At the GGA-PBEsol level, Sc6Se3TeO2 (C2/m) shows a K0 of 98 GPa.

At the MACE-MPA-0 (machine-learned potential) level, ScGaAlN3 (Imm2) shows a K0 of 214 GPa.

At the PET-MAD-S 1.6 (machine-learned potential) level, monoclinic Ti2TaGeSi5 (C2) shows a K0 of 142 GPa.

At the GGA-PBEsol level, rhombohedral CsPbSb (R3m) shows a K0 of 20 GPa.

At the MACE-MPA-0 (machine-learned potential) level, orthorhombic MoMnIrNi (Pmmm) shows a K0 of 238 GPa.

At the GGA-PBEsol level, cubic Ti3Ge (Pm-3n) shows a K0 of 135 GPa.

According to HSE, orthorhombic TaAlSi (Fdd2) has a K0 of 172 GPa.

At the HSE level, MgLaScCd (F-43m) shows a K0 of 49 GPa.

At the PET-OMat-S (machine-learned potential) level, orthorhombic Zr5Ir (Cmmm) shows a K0 of 108 GPa.

According to PET-OMat-S (machine-learned potential), tetragonal MgYCu2 (P4/mmm) has a K0 of 61 GPa.

At the PET-MAD-S 1.6+D3(BJ) (machine-learned potential) level, monoclinic vanadium pentasulfide (P21/m) shows a K0 of 41 GPa.

According to PET-OMat-S (machine-learned potential), YScPdPt (Amm2) has a K0 of 99 GPa.

At the GGA-PBEsol level, Sr5Bi2O2 (P4/mmm) shows a K0 of 46 GPa.

According to GGA-PBEsol, trigonal TaCo2As2 (P-3m1) has a K0 of 193 GPa.

At the GGA-PBEsol level, trigonal Li3ScAs2 (P-3m1) shows a K0 of 61 GPa.

At the GGA-PBEsol level, orthorhombic Sr2RuRhFe2Si4 (C222) shows a K0 of 91 GPa.

According to r²SCAN, tetragonal ordered Hf0.25Zr0.75O2 (I-42m) has a K0 of 194 GPa.

At the MACE-MPA-0 (machine-learned potential) level, tetragonal ScPd4InGa2 (P4/mmm) shows a K0 of 123 GPa.

According to GGA-PBEsol, orthorhombic Hf2Ti2N3 (Imm2) has a K0 of 236 GPa.

At the Stillinger-Weber (force field) level, monoclinic CdHg5Se2Te4 (C2) shows a K0 of 45 GPa.

According to GGA-PBEsol, triclinic RbCdSbBr5Cl (P1) has a K0 of 12 GPa.

At the GGA-PBEsol level, LaSeF (P-6m2) shows a K0 of 88 GPa.

At the GGA-PBEsol level, Y2NiZn (P4/mmm) shows a K0 of 79 GPa.

At the GGA-PBEsol level, monoclinic TiTaSi2 (P2/m) shows a K0 of 168 GPa.